Simulation summary

r2SCAN on r2SCAN+rVV10 geometries gives a surface W atom (bonded to 10 W, and to C of the adsorbate; level with the adsorbate-free surface's top heavy atom; one of 2 alike) beside intact adsorbed PhSH on uncovered (110) face of tungsten (coverage 0.88 per nm²) (remark: at best metastable, as a reacted form is lower) a Bader charge of W (ground state) of 0.13 e, a Bader charge of W (with the core hole, counting its charge) of -0.46 e and a range of the initial-state W 4f7/2 shifts over the like atoms (highest less lowest) of 0.06 eV.